wurtzite gallium mononitride (space group P6_3mc), P_N–Li_Ga pair, charge +1, spin 1/2, about C1 symmetry, nucleus: Ga with 3 N at 1.88 to 1.90 Å, 2.94 Å from the atom with the most spin by DD-PBE0 on HSE06 geometries (remark: this charge is never the stable one; the isotropic part lacks core polarization) -> Fermi contact term for ⁶⁹Ga -1.75 MHz, anisotropic part (A∥ − a_iso)/2 of the ⁶⁹Ga hyperfine interaction 7.44 MHz
beta-gallium sesquioxide (space group C2/m), Li_Ga–Be_Ga pair, charge -2, spin 1/2, on the Ga site with 4 O at a mean 1.84 Å and the Ga site with 6 O at a mean 2.00 Å, about C1 symmetry, nucleus: Ga with 4 O at 1.82 to 1.88 Å, 1.88 Å from the atom with the most spin by HSE06 (remark: the isotropic part lacks core polarization) -> Fermi contact term for ⁶⁹Ga -96.7 MHz, anisotropic part (A∥ − a_iso)/2 of the ⁶⁹Ga hyperfine interaction 1.67 MHz